{"compound": "α-cristobalite SiO2(101) with 4.9 Q³ silanols/nm²", "system": "N atom (in C4H14HfN3; bonded to 2 C and Hf; one of 2 alike) of the adsorbed product of the step O-Hf(C5H5)(NMe2)2* + NH3 → O-Hf(NH2)(NMe2)2* + CpH (earlier: HfCp(NMe2)3 binds at O-H and loses NMe2 as HNMe2), coverage = 0.61/nm2", "method": "HSE06 ΔSCF on r2SCAN+rVV10 geometries", "remark": "not checked against measurements; the product may have lower forms", "core-level N 1s binding-energy shift (relative to N bonded to 2 C and Hf in gaseous HfCp(NMe2)3) [eV]": 0.09}
{"compound": "InGaZnO4", "space_group": "#10", "system": "Mg on the Zn site neighboring a H interstitial defect, row-ordered Ga/Zn, charge state +1, C1 symmetry", "method": "HSE06 at r2SCAN's lattice", "bond length H-O (at the defect) [Å]": 0.966, "distance H···O (to the nearest acceptor that the defect's H faces) [Å]": 2.093}
{"compound": "the reaction RuO(cymene)* → RuO* + cymene* on Ru(10-15)", "system": "cymene: p-cymene", "method": "RPBE//rev-vdW-DF2", "remark": "a bond is so stretched that an adsorbate may be little more than its pieces; the path may not begin at the reactant's pose", "activation barrier from the adsorbed reactant [eV]": 0.20}
{"compound": "SF6 on β-Si3N4(0001) with 6.0 F and 6.0 NH per nm²", "system": "non-dissociative adsorption, θ = 0.67 nm⁻²", "method": "r2SCAN+rVV10", "remark": "not checked against measurements", "adsorption energy (negative if bound) [eV]": -0.31}
{"compound": "Ta_5/CH3–Si(111) (one CH3 on each top-layer Si atom)", "method": "r2SCAN+rVV10", "remark": "this method missed its lab check; reactions weren't searched for, so a lower one may exist", "energy of a form that breaks surface bonds, relative to the lowest intact form [eV]": -2.56}
{"compound": "MoI4* + Si* → MoI3* + SiI* on Si-terminated Mo3Si(110)", "method": "r2SCAN+rVV10//rev-vdW-DF2", "remark": "the same calculation in rev-vdW-DF2 missed its lab check; only an estimate, as no saddle converged", "activation barrier from the separately adsorbed reactants [eV]": 0.50}
{"compound": "Cu", "space_group": "Fm-3m", "system": "Mg-O pair (Mg on Cu's site and interstitial O), 108-site supercell", "method": "PBEsol on rescaled r2SCAN geometries", "remark": "not checked against measurements; only an order of magnitude, with no vibrational entropy", "log10 of the equilibrium pairing constant (the pairs' concentration over the product of the lone atoms', all per host atom, in dilute solution at 100 °C)": 10.9, "log10 of the equilibrium pairing constant (the pairs' concentration over the product of the lone atoms', all per host atom, in dilute solution at 400 °C)": 6.4}
{"compound": "oxidative addition IrH(CO)3(g) + H2O(g) → IrH2(OH)(CO)3(g)", "method": "transition-state theory with Eckart tunneling on r2SCAN-D4//ωB97X-D3(BJ)", "remark": "the same calculation in ωB97M-V missed its lab check on rates; may be far slower at low pressure", "log10 of the rate constant in cm³ molecule⁻¹ s⁻¹ (100 °C, high-pressure limit)": -29.6, "log10 of the rate constant in cm³ molecule⁻¹ s⁻¹ (200 °C, high-pressure limit)": -26.3, "log10 of the rate constant in cm³ molecule⁻¹ s⁻¹ (300 °C, high-pressure limit)": -24.0, "log10 of the rate constant in cm³ molecule⁻¹ s⁻¹ (400 °C, high-pressure limit)": -22.4}
{"compound": "Si3N4/GaN (polar faces)", "system": "Ga atom (bonded to 3 N at 1.90 to 1.93 Å; 1.9 Å from the defect's centre; 0.8 Å into the GaN from the interface at the Ga face (0001) of GaN) at an N vacancy (charge +1; 1.4 Å into the GaN from the interface at the Ga face (0001) of GaN) in a stack", "method": "PBEsol ΔSCF on HSE06 geometries", "remark": "atoms' shifts narrowly missed their lab check; one small model of the interface", "core-level Ga 2p binding-energy shift (relative to the same atom without the defect) [eV]": 0.59, "initial-state part of the Ga 2p shift (relative to the same atom without the defect) [eV]": 0.99, "final-state (screening) part of the Ga 2p shift (relative to the same atom without the defect) [eV]": -0.40}
{"compound": "Pt7Zn12", "space_group": "#55", "method": "rev-vdW-DF2", "shortest Pt-Pt distance [Å]": 2.788, "shortest Pt-Zn distance [Å]": 2.617, "shortest Zn-Zn distance [Å]": 2.607}
{"compound": "substrate-free HfO2 film 6 cation layers thick, cut parallel to the (112) plane of the tetragonal P42/nmc crystal", "system": "orientation given in the axes of a 3.6 × 3.6 × 5.2 Å cell, both faces clean, constrained to its original symmetry", "method": "r2SCAN+rVV10", "remark": "not checked against measurements; keeps its phase only while its symmetry is held; the k-mesh can miss a band edge", "electron affinity (from the bulk band edge, mean of both faces) [eV]": 1.17}